Calculations on Ti3Al2Sn [Cmmm] with r2SCAN yield a volume per atom of 17.0 Å^3/atom.